Computed values

compound, case, functional, remark, result
perovskite-phase CaTiO3 with Sr occupying 1 of the Ca sites and Zr occupying 1 of the Ti sites in 8 formula units, "one quasirandom arrangement, vanishing stress tensor, sp. gr. P1, pseudocubic directions labeled so that a ≤ b ≤ c", LDA, not checked against measurements, unit cell parameter a 3.795 angstrom; unit-cell edge length b 3.807 angstrom; cell length c 3.813 angstrom; volume per formula unit 55.08 Å³
layered hexagonal (held flat) ZnO with Mn on 4.17% of the cation sites, "stress-free, one quasi-random Zn46Mn2O48 cell", r2SCAN+rVV10, not checked against measurements, a lattice parameter 3.419 angstrom; c-axis length 4.447 angstrom
perovskite SrHfO3 with 1 La for Sr and 1 K for Sr in 8 formula units, "lowest arrangement found, stress-free, space group Pm, pseudocubic axes a ≤ b ≤ c", LDA, not checked against measurements, "unit cell parameter a 4.034 angstrom; unit-cell edge length b 4.035 angstrom; cell length c 4.047 angstrom; volume per formula unit 65.86 Å³; ⟨B–X–B⟩ angle (B = octahedral cation, X = bridging anion) 156.0 deg; maximum absolute deviation of the lattice angles α, β, γ from 90° 0.4 deg"
w-GaN with 4.17% As on the anion sublattice, "Ga48N46As2 supercell, zero stress", GGA-PBEsol, not checked against measurements, a lattice parameter 3.215 angstrom; c-axis length 5.237 angstrom
"zb-Al0.67Sc0.33N:Mg,Si with Mg on 2.08% and Si on 2.08% of cation sites", "no applied stress, one SQS realization with cell contents Al30Sc16SiMgN48", r²SCAN, not checked against measurements, a lattice parameter 4.539 angstrom
layered hexagonal (held flat) ZnO with Na on 8.33% of the cation sites and Al on 8.33% of the cation sites, "stress-free, one quasi-random Zn40Na4Al4O48 cell", r2SCAN+rVV10, not checked against measurements, a lattice parameter 3.436 angstrom; c-axis length 4.374 angstrom
zincblende AlN with 2.08% of the cations replaced by Si and 2.08% of the anions by C, "no applied stress, one SQS realization with cell contents Al47SiCN47", LDA, not checked against measurements, a lattice parameter 4.343 angstrom
"zinc blende ZnO doped with Al on 12.5% of cation sites, charge-compensated by cation vacancies on 6.25% of cation sites", "no applied stress, one SQS realization with cell contents Zn39Al6O48", r²SCAN, -, a lattice parameter 4.522 angstrom